Simulation summary

Al₁₄As₃GeP₁₂ (space group Cm, monoclinic) was studied in GGA-PBE, where its cell length a equals 6.829 Å, its lattice constant b equals 11.83 Å and its c equals 16.14 Å. In substituting for Al in AlGa3O6 (space group R3) (1 in 4) was studied in GGA-PBEsol, where its cell length a equals 4.993 Å, its c equals 13.45 Å, its ⟨d⟩ from the doped site to its 6 NNs equals 2.125 Å and its relative variation of the volume per atom equals 2.905 %. MoO₆W (space group P4mm, tetragonal) was studied in GGA-PBE, where its cell length a equals 5.314 Å and its c equals 4.106 Å. Within GGA-PBEsol, MnS₂ (manganese disulphide) (space group Fd-3m, cubic) is found to have a cell length a of 9.373 Å. Within GGA-PBEsol, B₄MoNb (space group P6/mmm, hexagonal) is found to have a cell length a of 3.076 Å and a c of 6.473 Å. Bi-site Sn in BiGdPt (space group F-43m, cubic) (sublattice concentration 1/8) was studied in GGA-PBEsol, where its cell length a equals 6.676 Å, its ⟨d⟩ from the doped site to its 4 NNs equals 2.826 Å and its relative variation of the volume per atom equals -0.388 %. Se-site Sb in a sheet of HfSSe (sublattice concentration 1/12) was studied in GGA-PBEsol, where its cell length a equals 3.641 Å, its z_max − z_min of the atomic positions equals 3.396 Å, its ⟨d⟩ from the doped site to its 3 NNs equals 2.924 Å and its relative change in area per atom equals -0.770 %. Within GGA-PBEsol, Al₈C₃Si₃ (space group P-1, triclinic) is found to have a cell length a of 3.432 Å, a lattice constant b of 6.759 Å and a c of 9.180 Å. Within GGA-PBEsol, Ge₄Si₆W₅ (space group P1, triclinic) is found to have a cell length a of 3.245 Å, a lattice constant b of 6.494 Å and a c of 10.27 Å. Within PBE+D3(BJ), Zn substituting for In (site 2 of 2) in γ-InSe (space group R3m) (1 in 14) is found to have a cell length a of 4.040 Å, a c of 24.43 Å, a ⟨d⟩ from the doped site to its 4 NNs of 2.525 Å and a relative variation of the volume per atom of -1.810 %. Se substituting for As in zinc-blende InAs (space group F-43m) (1 in 16) was studied in GGA-PBE, where its cell length a equals 6.215 Å, its ⟨d⟩ from the doped site to its 4 NNs equals 2.796 Å and its relative variation of the volume per atom equals 1.254 %. Ca-site Ta in CaCu₅ (space group P6/mmm, hexagonal) (Ta doping level: 25%) was studied in r2SCAN meta-GGA, where its cell length a equals 4.959 Å, its c equals 4.029 Å, its ⟨d⟩ from the doped site to its 18 NNs equals 3.021 Å and its relative variation of the volume per atom equals -3.413 %. In experiments on BiF4Rb (Fm-3m), the density is 6.3 g/cm³. BiF₄Rb (space group R-3m, rhombohedral) was studied in GGA-PBEsol, where its cell length a equals 4.160 Å, its c equals 21.81 Å, its mass per unit volume equals 5.644 g/cm^3, its avg. NN distance r_NN equals 2.394 Å and its mean separation ⟨d⟩ between rubidium and its 6 closest neighbors equals 2.782 Å. Ge substituting for Si (next to 5 Si and 5 Ti) in HfTi3Si8 (space group C222) (1 in 24) was studied in r2SCAN meta-GGA, where its cell length a equals 4.852 Å, its lattice constant b equals 8.641 Å, its c equals 8.344 Å, its ⟨d⟩ from the doped site to its 10 NNs equals 2.717 Å and its relative variation of the volume per atom equals 0.515 %. Within GGA-PBEsol, Cd-site Al in CdSSeZn (space group Pmm2, orthorhombic) (sublattice concentration 1/8) is found to have a cell length a of 4.015 Å, a lattice constant b of 4.050 Å, a c of 5.744 Å, a ⟨d⟩ from the doped site to its 4 NNs of 2.370 Å and a relative variation of the volume per atom of -0.018 %. Within r2SCAN meta-GGA, Se-site Cl (site 2 of 6) in a sheet of HfSe₈Zr₃ (sublattice concentration 1/24) is found to have a cell length a of 3.795 Å, a lattice constant b of 10.67 Å, a z_max − z_min of the atomic positions of 6.132 Å, a ⟨d⟩ from the doped site to its 4 NNs of 2.849 Å and a relative change in area per atom of 0.173 %.